tetragonal FeCuS in P4/nmm, No. 129; LDA; heat of formation: -0.23 eV atom⁻¹
trigonal VMoAs2 in P-3m1, No. 164; HSE06; heat of formation: -0.45 eV atom⁻¹
ZnNi4AlP in P4/mmm; rVV10; heat of formation: -0.39 eV atom⁻¹
orthorhombic ordered PdGe0.5Si0.5 in Pmc21, No. 26; r2SCAN+rVV10; heat of formation: -0.47 eV atom⁻¹
tetragonal NiTa2O6 in P42/mnm, No. 136; r2SCAN+rVV10 (remark: doubtful: it includes the strain energy of another functional's geometry); heat of formation: -2.73 eV atom⁻¹
tetragonal ordered Rb0.5K0.5CaSb in P4mm, No. 99; r2SCAN; heat of formation: -0.99 eV atom⁻¹
Nb6VAl in Pm-3; HSE06 (remark: doubtful: it includes the strain energy of another functional's geometry); heat of formation: -0.13 eV atom⁻¹
orthorhombic LaZnAl in Imm2, No. 44; r2SCAN+SOC; heat of formation: -0.48 eV atom⁻¹
orthorhombic ordered YRh2Al1.5Ga0.5 in Amm2, No. 38; LDA (remark: doubtful: it includes the strain energy of another functional's geometry); heat of formation: -0.84 eV atom⁻¹
tetragonal Nb2Pt3 in I4/mmm, No. 139; PBEsol; heat of formation: -0.64 eV atom⁻¹
Pd2Ni2GeSi in P4mm; r2SCAN; heat of formation: -0.55 eV atom⁻¹
triclinic CaLaZnNbO6 in P1, No. 1; HSE06; heat of formation: -2.90 eV atom⁻¹